First-principles data

1. NH4LiSO4 [Pna21], (110) surface, ending in O over 2 H: r2SCAN E_SS − E_V (filled surface states) 0.39 eV, lowest empty surface level below the bottom of the conduction band 0.16 eV, isotropic part of the surface stress tensor (positive for tension) 0.0 N/m
2. Zr₉Mo₄B (0001) surface [P6₃/mmc], Mo-terminated, with 3 Zr beneath: r2SCAN WF 3.5 eV
3. NASICON NaSn₂(PO₄)₃ [R3̄c], interstitial Na (Naᵢ), defect formation energy minimized over growth conditions: r2SCAN with HSE06 band edges formation energy (charge +1, Fermi level at VBM) -3.00 eV
4. double perovskite Sr₂AlSbO₆ (111) surface, terminated by a half layer of Al, with SrO₃ beneath: r2SCAN outward relaxation of surface Al atoms relative to the slab center -0.62 Å
5. chalcopyrite ZnGeAs₂, Tm atom occupying a Zn lattice site (TmZn), defect formation energy minimized over growth conditions: r2SCAN with HSE06 band edges (remark: further charges may be stable) formation energy (E_F = E_g/2) 2.32 eV
6. La₆AsTe₃S₂ (010) surface [C2/m], La₂TeS-terminated, with La₂AsTe beneath: r2SCAN+rVV10 outward relaxation of surface Te atoms relative to the slab center 0.24 Å, outward relaxation of surface S atoms relative to the slab center -0.10 Å, outward relaxation of surface La atoms relative to the slab center -0.20 Å
7. TiₓZr₁₋ₓSi₂ (x = 0.5) [Cmcm], random solid solution: r2SCAN volume 16 Å³/atom
8. CaGeO₃ [P1̄], Cl atom occupying an O lattice site (ClO), atomic position 2i: 0.09, 0.1, 0.1: r2SCAN with HSE06 band edges transition level ε(−/+) measured from the VBM 3.58 eV, transition level ε(−/+) measured down from the CBM 1.64 eV